At the optB88-vdW//rev-vdW-DF2 level, Ir(EtCp)(chd) adsorbed on Ir(100) (chd: 1,3-cyclohexadiene) (remark: the same calculation in rev-vdW-DF2 missed its lab check; an adsorbed state has a lower form, perhaps behind a barrier) shows an adsorption energy, with more negative values meaning stronger binding of -1.70 eV and a reaction energy of formation from solid iridium, gaseous CH4 and gaseous H2 of 12.50 eV. At the r2SCAN on HSE06 geometries level, C on N's site next to Mg on Al's site in wurtzite AlN (space group P63mc) (charge -1, spin 1/2, about C3v symmetry, nucleus: N with 3 Al at 1.84 to 1.86 Å and 1 Mg at 2.01 Å, 3.34 Å from the atom with the most spin, mean of 3 alike) shows a quadrupolar coupling constant CQ for nitrogen-14 of -0.54 MHz and a local spin population from Voronoi analysis of 0.025 electrons.